Computed values

Task: estimate the r2SCAN-L result for the (11-20) surface of C40 TiSi2 [P6222] (8.6 Å film).
Answer: E_vac − EF 4.0 eV
Experimentally, TiSi2 (Fddd) has a work function of 4 eV.

Task: estimate the r2SCAN+SOC result for the (10-10) surface of Sc3RhIn3Sn2 [P-62m] (6.3 Å film).
Answer: E_vac − EF 4.0 eV

Task: estimate the v2-sregTM result for the (101) surface of Mg5Au4Ge [P4/mmm] (9.5 Å film).
Answer: E_vac − EF 3.8 eV

Task: estimate the HSE06 result for a (101)-cut slab of NiCuIn4 (about 7 Å thick ({111} on the underlying cubic axes), with Au for the outermost In).
Answer: E_vac − EF 4.8 eV